Ca2Pt2Ge (No. 15); r2SCAN; net magnetization 0.00 μB/atom
LiTi4N4 (No. 87); r2SCAN; net magnetization 0.00 μB/atom
NaTc3As2 (No. 191); r2SCAN; net magnetization 0.00 μB/atom
Mn3O4 (manganese(II,III) oxide) (No. 141); r2SCAN; net magnetization 0.00 μB/atom [lab value: saturation moment per atom 0.264 μB (body-centred tetragonal)]